{"compound": "amorphous InGaZnO4 of low density (5.53 g/cm³)", "system": "O atom (bonded to 1 Ga and 2 Zn at 1.83 to 1.88 Å), defect-free, quenched sample 4", "method": "DFT (r2SCAN)", "remark": "such values missed their lab check; a learned potential made the glass", "¹⁷O C_Q [MHz]": 3.78, "η (EFG)": 0.37}